We ran r²SCAN on SnGa3Rh2Ca2 (No. 8) and found that its spectral width of the hyperbolic regime is 0.00 eV and its mean imaginary part of the interband dielectric function from 800 to 2500 nm is 28.

We ran r²SCAN on Fe6Ge2Si (No. 189) and found that its spectral width of the hyperbolic regime is 0.00 eV and its mean imaginary part of the interband dielectric function from 800 to 2500 nm is 41.

When Au2LaBa (No. 31) is calculated with r²SCAN, the spectral width of the hyperbolic regime is 0.00 eV and the mean imaginary part of the interband dielectric function from 800 to 2500 nm is 36.

We ran r²SCAN on Be12W (No. 139) and found that its spectral width of the hyperbolic regime is 0.00 eV and its mean imaginary part of the interband dielectric function from 800 to 2500 nm is 41.

We ran r²SCAN on Au3Mg2Sr (No. 63) and found that its spectral width of the hyperbolic regime is 0.00 eV and its mean imaginary part of the interband dielectric function from 800 to 2500 nm is 40.

We ran r²SCAN on Ga2Zn3Sc3 (No. 63) and found that its spectral width of the hyperbolic regime is 0.00 eV and its mean imaginary part of the interband dielectric function from 800 to 2500 nm is 42.

When Al3PdZr2 (No. 166) is calculated with r²SCAN, the spectral width of the hyperbolic regime is 0.00 eV and the mean imaginary part of the interband dielectric function from 800 to 2500 nm is 35.

When Ir2Ba3O7 (No. 139) is calculated with r²SCAN, the spectral width of the hyperbolic regime is 0.28 eV and the mean imaginary part of the interband dielectric function from 800 to 2500 nm is 2.8.

When Ag3PdMg4 (No. 123) is calculated with r²SCAN, the spectral width of the hyperbolic regime is 0.00 eV and the mean imaginary part of the interband dielectric function from 800 to 2500 nm is 20.

We ran r²SCAN on Mn2ZrC2 (No. 164) and found that its spectral width of the hyperbolic regime is 0.00 eV and its mean imaginary part of the interband dielectric function from 800 to 2500 nm is 32.

We ran r²SCAN on Zr4ScSe8 (No. 166) and found that its spectral width of the hyperbolic regime is 0.30 eV and its mean imaginary part of the interband dielectric function from 800 to 2500 nm is 3.6.

When SnGaCuRhLa (No. 129) is calculated with r²SCAN, the spectral width of the hyperbolic regime is 0.00 eV and the mean imaginary part of the interband dielectric function from 800 to 2500 nm is 39.